According to r2SCAN meta-GGA, NbV2B4 in Immm has a width of hyperbolic range of 0.00 eV.
According to r2SCAN meta-GGA, Co3B in Pnma has a width of hyperbolic range of 0.00 eV.
According to r2SCAN meta-GGA, DyRu3B2 in P6/mmm has a width of hyperbolic range of 0.00 eV.
At the r2SCAN meta-GGA level, CeMgPd in P-62m shows a width of hyperbolic range of 0.00 eV and a mean interband ε2 from 800 to 2500 nm of 39.
At the r2SCAN meta-GGA level, HoRu3B2 in P6/mmm shows a width of hyperbolic range of 0.09 eV.
According to r2SCAN meta-GGA, NiPt in I4/mmm has a width of hyperbolic range of 0.00 eV.
According to r2SCAN meta-GGA, Sr4Ag3Au in Pmm2 has a width of hyperbolic range of 0.00 eV.
According to r2SCAN meta-GGA, MgZr4Cu in P4/mmm has a width of hyperbolic range of 0.00 eV.